| Compound | Case | Functional | Remark | Mean bond length of H2O bound to 1 cation (at the polarization's negative face) [Å] | Mean Bader charge of H2O bound to 1 cation (at the polarization's negative face) [e] |
|---|---|---|---|---|---|
| a free-standing (101) film of 8 cation layers cut from polar orthorhombic (Pca21) Hf0.5Zr0.5O2 | polar axis c, Hf and Zr in alternate planes, with 2 H2O taken up on each face and 1 × (H⁺ taken off on the positive face and H⁺ added on the negative face) per 37 Å² cell | r2SCAN+rVV10 | not checked against measurements | 2.28 | 0.01 |